First-principles data

* FeCoSn4 (I422): LDA net moment 0.18 μB per atom
* potassium hexachloroniobate(IV) (P4/mnc): BEEF-vdW density of states within about 0.4 eV of the Fermi level 0.825 states/eV per atom
* In3Se2S2 (110) surface (C2/m), 7.4 Å thick layer: PBEsol density of states within about 0.2 eV of the Fermi level 0.390 states/eV per atom
* TiTaCo2Al4 (Pmm2): r2SCAN theoretical band gap 0.00 eV
* Sr3Ga2GeSi (C2), point defect Sb_Ge, 1 of 5 replaced: BEEF-vdW (remark: doubtful: it includes the strain energy of another functional's geometry) substitution energy -0.32 eV
* Ti2WMoS8 (Imm2), point defect H_i⁰, 24-atom simulation cell, with respect to the elemental phases: rVV10 defect formation energy 0.04 eV
* calcium hexafluorotitanate (001) surface (Fm-3m), 12.3 Å thick layer: HISS theoretical band gap 7.86 eV
* InAlAsSb (110) surface (Pmn21), 7.5 Å thick layer: r2SCAN ionization potential 5.20 eV
* Sc5Se4S (Immm): PET-MAD-S 1.6 (machine-learned potential) (remark: without LO-TO splitting) top optical phonon 325 cm⁻¹
* Cr2FeAl (F-43m), (110) surface, 4.0 Å film: r2SCAN (remark: doubtful) work function 4.43 eV
* Ga2AlP2Sb (Cm), (010) surface, 8.0 Å film: N12-SX ionization potential 5.48 eV
* Mg3CdZn4S8 (P3m1), point defect Li_Mg (site 1 of 3), 1 of 9 replaced: HSE06 theoretical widest gap near the Fermi level 3.058 eV, theoretical gap between filled and empty levels 0.000 eV